Simulation summary

DFT (PBE) run on YGeTaO6 [P312] finished: formation energy from the elements = -2.7 eV/atom
DFT (r2SCAN) run on MnZnCsF6 [Imma] finished: formation energy from the elements = -2.9 eV/atom
DFT (r2SCAN) run on MnO(OH) [P21] finished: formation energy from the elements = -1.7 eV/atom [observed: MnO(OH) (monoclinic, P21/c): formation enthalpy = -577 kJ/mol (298 K)]
DFT (r2SCAN) run on CsNaH2 [Cmce] finished: formation energy from the elements = -0.2 eV/atom